Calculated properties

When Zr2Ni4AlSb (space group P-3m1) is calculated with DFT (r2SCAN), the K_0 is 160 GPa.
We ran DFT (r2SCAN) on Pt4SiB (space group C2/m) and found that its K_0 is 241 GPa.
When Ti3Ga2 (space group P4/mbm) is calculated with DFT (r2SCAN), the K_0 is 122 GPa.
We ran DFT (r2SCAN) on CaMoN3 (space group C2/m) and found that its K_0 is 113 GPa.
We ran DFT (r2SCAN) on Mg2Pt3Cu (space group Cmmm) and found that its K_0 is 160 GPa.
We ran DFT (r2SCAN) on GaZr4N3 (space group P63/mmc) and found that its K_0 is 194 GPa.
We ran DFT (r2SCAN) on BaAu(SeO3)2 (space group C2/c) and found that its K_0 is 38 GPa.
When Co3Pt (space group I4/mmm) is calculated with DFT (r2SCAN), the K_0 is 209 GPa.
We ran DFT (r2SCAN) on LiYb2Cl5 (space group C2/c) and found that its K_0 is 40 GPa.
We ran r²SCAN+rVV10 on BaGa (space group R-3m) and found that its K_0 is 20 GPa.
When CoNi2Cu (space group R3m) is calculated with DFT (r2SCAN), the K_0 is 204 GPa.
We ran DFT (r2SCAN) on CaY2Cu6 (space group P6/mmm) and found that its K_0 is 77 GPa.